Ti2Rh9Cu in P4/mmm
functional: r2SCAN
distance between the nearest rhodium and copper atoms: 2.67 Å
first-neighbor distance r(Rh–Rh): 2.67 Å
distance between the nearest titanium and rhodium atoms: 2.68 Å

monoclinic KMnCrSe3 in P21/m
functional: r2SCAN shifted to the HSE06 gap
refractive index at 589 nm for light polarized at 21° to a: 2.59
n_b(589 nm): 3.09
n (λ = 589 nm, E at 43° to c): 3.37

orthorhombic NiRhAl2 in Pmma
functional: r2SCAN
product of resistivity and electron mean free path along the least favourable axis: 14.4 ×10⁻¹⁶ Ω m²

tetragonal La5Co2Pt in I4/mcm
functional: r2SCAN
net magnetic moment μ: 0.00 Bohr magnetons per atom

monoclinic KTl2OsCl8 in P2/m
functional: r2SCAN+rVV10
V_zz at the K nucleus: -1.37 ×10²¹ V/m²
EFG asymmetry (K): 0.71
K quadrupolar coupling constant C_Q (absolute value): 2.00 MHz
position of the highest-frequency peak in the potassium NQR spectrum: 1.08 MHz
V_zz at the Tl nucleus: 15.6 ×10²¹ V/m²
EFG asymmetry (Tl): 0.69

Zr2MnFe in P4/mmm
functional: r2SCAN
V_zz at the Zr nucleus: -2.73 ×10²¹ V/m²
EFG asymmetry (Zr): 0.25
Zr quadrupolar coupling constant C_Q (absolute value): 11.6 MHz
position of the highest-frequency peak in the zirconium NQR spectrum: 3.45 MHz
V_zz at the Mn nucleus: -0.09 ×10²¹ V/m²
EFG asymmetry (Mn): 0.00

trigonal CaScCu2Si2 in P-3m1
functional: r2SCAN
interband ε_2 at 3 eV: 9.9
interband ε_2 at 5 eV: 8.8

Tutton's salt Rb2Fe(SO4)2·6H2O
functional: r2SCAN+U
band gap pressure coefficient: -6.2 meV/GPa
calculated change in band gap per unit volumetric strain: 0.16 eV
calculated dE_g^dir/d ln V: 0.17 eV
d ln M/d ln V: 0.00
modulus of hydrostatic compression: 25.9 GPa

orthorhombic MnFe2Sn3 in Cmmm
functional: r2SCAN
Mn-3d N(E_F) per eV per Mn atom: 0.60
Fe-3d N(E_F) per eV per Fe atom: 0.88
Sn-5s N(E_F) per eV per Sn atom: 0.070
Sn-5p N(E_F) per eV per Sn atom: 0.31

Sc4SbAsSe2 in P2/m
functional: r2SCAN
ΔE_f: -1.59 eV atom⁻¹

tetragonal Ca2Rh4GaGe3 in P-4m2
functional: r2SCAN
real part of the dielectric function at 633 nm: -7.2
optical dielectric constant (imaginary part, 633 nm): 15

orthorhombic Mg3AuZn in Imma
functional: r2SCAN
distance between the nearest magnesium and gold atoms: 2.72 Å
distance between the nearest magnesium and zinc atoms: 2.75 Å

monoclinic CaVP4O12 in C2/c
functional: r2SCAN+U
B/G: 1.75
longitudinal elastic wave velocity (v_l): 5.71 km/s
speed of sound (transverse waves): 3.25 km/s
average sound velocity: 3.61 km/s
Debye temperature (Θ_D): 456 K
lower limit of lattice thermal conductivity: 1.2 W m⁻¹ K⁻¹

cubic Pd6Cu2B in Fm-3m
functional: r2SCAN
ΔE_f: -0.15 eV atom⁻¹

monoclinic Ra2La(CO3)3F in P21/m
functional: r2SCAN
O 2p PDOS per atom integrated over occupied states: 4.8
centroid of the occupied O 2p PDOS (E_VBM = 0): -3.16 eV
F 2p PDOS per atom integrated over occupied states: 5.7
centroid of the occupied F 2p PDOS (E_VBM = 0): -3.32 eV

tetragonal SrPd2AsP in I4mm
functional: r2SCAN
product of resistivity and electron mean free path along the least favourable axis: 16.9 ×10⁻¹⁶ Ω m²